DFT results

Crystal, System, Functional, Remark, Net spin moment (charge state +1) [μB], "Length of the H atom's shortest bond, to Si (charge state +1) [Å]", Intrinsic atomic orbital (IAO) charge of the H atom (charge state +1) [e]
H-decorated V_C near the SiO₂/polar-face 4H-SiC interface, "in the 4H-SiC, 3.8 Å away from interface 1 with SiO₂, Si face (0001)", HSE, one site in one model, 0.00, 1.457, -0.17